First-principles data

Within DFT (PBEsol), monoclinic La2AgAs2O (C2/m, No. 12) (-0.8% uniaxial strain along [001]) (remark: doubtful: the gap is so narrow that the bands may be crossed or inverted) is found to have a computed minimum direct band gap of 0.076 eV.